CoNiGeSi (P21/m), -4.5% biaxial strain in the (001) plane, other dimensions held
functional: DFT (LDA)
D(E) averaged from about 0.2 eV below to about 0.2 eV above E_F: 0.341 states/eV per atom